DFT results

bare Ru(0001) versus methylated amorphous SiO$_{2}$ (a model of SiOCH), with 2.8 Si-CH$_{3}$ and 1.4 OH per nm², initial uptake of tricarbonyl(trimethylenemethane)ruthenium after the inhibitor butanal (100 Pa; a layer with a one-molecule gap in each cell wherever it stays), precursor pressure of 10 Pa by transition-state theory on optB88-vdW//r2SCAN+rVV10 (no better than guessing on published processes) (remark: r2SCAN+rVV10 missed its lab check on sticking probabilities; first steps on ideal surfaces, not a film's selectivity; one patch of a glass that a learned potential made; the limits are for a further step that takes 1 s or no time; the slab may have a lower form; this approach missed its lab check on selectivity; uptake on Ru(0001) is rough; uptake on SiOCH may be too low) → lower limit of log_10[R$_{uptake}$(Ru(0001))/R$_{uptake}$(SiOCH)] at 250 °C 3.4, lower limit of log_10[R$_{uptake}$(Ru(0001))/R$_{uptake}$(SiOCH)] at 350 °C 3.0, upper bound on log10 of the uptake-rate ratio, Ru(0001) to SiOCH, at 250 °C 5.1, upper bound on log10 of the uptake-rate ratio, Ru(0001) to SiOCH, at 350 °C 6.5